cubic RhAl3 [Pm-3m, cubic], -2% uniaxial strain along [111] by PBEsol (remark: without LO-TO splitting) => top optical phonon 382 cm-1
tetragonal Y3In2BN6 [P4mm, tetragonal] by r2SCAN => calculated band gap 0.0 eV
hexagonal InAlS3 [P63/mmc, hexagonal] by PBE => mean electron mass 0.14 m_e
cubic Cs2GeF6 [Fm-3m, cubic], on the lattice of Cs2SiF6 by r2SCAN => mean distance to the nearest neighbour 2.109 Å, mean distance from the Ge site to its 6 nearest neighbours 1.806 Å